Computed values

MACE-MPA-0 (machine-learned potential) predicts that a neutral Zr antisite on the I site in a sheet of ZrPI (36-atom supercell, elemental reference states) has a defect formation energy of 3.88 eV.
r²SCAN predicts that the (110) surface of MoB (I41/amd) (5.5 Å film) (remark: doubtful: it includes the strain energy of another functional's geometry) has a surface energy of 2.85 J/m².
PBE+D3 gives As-site Se in K<sub>2</sub>GeAs<sub>2</sub> (Ibam) (12.5% Se doping) a net spin moment of the cell of 0.906 μB and a largest spin moment on one atom of 0.182 μB.
r²SCAN gives VTi<sub>2</sub>HfO<sub>8</sub> (Cm) a density of 5.033 g/cm³, a mean distance to the nearest neighbour of 1.863 Å, a lattice constant a of 12.42 Å, a lattice constant b of 3.801 Å, a lattice constant c of 6.623 Å and a β of the conventional cell of 107.0 °.